Simulation summary

With BEEF-vdW, we obtain for the neutral Va_Si defect (site 2 of 5) in SnSi₁₁ [P31m] (36 atoms per supercell) (remark: doubtful) a net magnetic moment of the simulation cell (spin only) of 0.247 Bohr magnetons and a largest local magnetic moment (spin contribution) of 0.028 Bohr magnetons. With hybrid DFT (HSE06), we obtain for the (010) surface of TiRh6Al5 [Cmmm] (12.6 Å film) a workfunction of 5.0 eV. With TASK, we obtain for MgCdHf2Pt3 [Pm] a density of states N(E) averaged over approximately EF ± 0.4 eV of 0.293 states/eV per atom. With hybrid DFT (HSE06), we obtain for a neutral La vacancy (next to 10 Pt and 8 Zn) in La2Pt5Zn5 [Pmmm] (24-atom cell, from the pure elements) (remark: doubtful: it includes the strain energy of another functional's geometry) a formation energy of 4.9 eV. With MS0, we obtain for the Ti_Ta defect in TaRhAl₂ [P4/mmm] (1/8 substitution) a density of states N(E) averaged over approximately EF ± 0.4 eV of 0.309 states/eV per atom. Calculations on the LaIrZn(001) surface [Pnma] (12.3 Å thick layer) with DFT (PBEsol) yield a specific surface energy of 1.3 J/m^2. With DFT (r2SCAN), we obtain for the (010) surface of Sc6GeTe5 [C2/m] (12.2 Å film) a specific surface energy of 0.6 J/m^2. With DFT (PBEsol), we obtain for the (101) surface of rutile WO2 [P42/mnm] (4.7 Å film) a workfunction of 3.9 eV. Experimentally, WO2 (P21/c) has a work function of 4.95 eV. With DFT (PBEsol), we obtain for the (010) surface of Ba2HgO2Br2 [C2/m] (6.4 Å film) a calculated minimum direct band gap of 2.973 eV. With TPSS, we obtain for a neutral Y-on-Au antisite in YAuAgAl [F-43m] (32-atom cell) a density of states N(E) averaged over approximately EF ± 0.4 eV of 0.408 states/eV per atom. With OFR2, we obtain for the neutral Zn_Pt defect (4-fold site) in Ba₂Pt₃PdZn₄ [P4̄m2] (30 atoms per supercell) a density of states N(E) averaged over approximately EF ± 0.4 eV of 0.364 states/eV per atom. With DFT (PBEsol), we obtain for the Rh₂AgZn₃(010) surface [Cmmm] (19.0 Å thick layer) a specific surface energy of 1.8 J/m^2. Calculations on the neutral Nᵢ defect in SrMg₆Al₂ [P4/mmm] (72 atoms per supercell) with r2SCAN+rVV10 yield a density of states N(E) averaged over approximately EF ± 0.4 eV of 0.416 states/eV per atom. Calculations on a (110) film of MgGeO3 (about 8 Å thick, with S for the outermost O) with PBEsol+D3 yield an electron affinity (EA) of 5.3 eV. With DFT-LDA, we obtain for the beta-tellurium trioxide(101̄0) surface (7.2 Å thick layer) (remark: doubtful: it includes the strain energy of another functional's geometry) a specific surface energy of 1.7 J/m^2. Calculations on the neutral Va_Pd defect (next to 4 Al and 8 Pt) in Pt₄Pd₃Al [I4/mmm] (32 atoms per supercell) with SG4 yield a density of states N(E) averaged over approximately EF ± 0.4 eV of 1.019 states/eV per atom.